Simulation summary

AgAu5 (P-62m); r2SCAN; volume-normalized absorption cross section of a small nanosphere in water (400–700 nm) 32 μm²/μm³; volume-normalized absorption cross section of a small nanosphere in water (700–1350 nm) 0.98 μm²/μm³
Y5Au2Sn (I4/mcm); r2SCAN; volume-normalized absorption cross section of a small nanosphere in water (400–700 nm) 24 μm²/μm³; volume-normalized absorption cross section of a small nanosphere in water (700–1350 nm) 6.6 μm²/μm³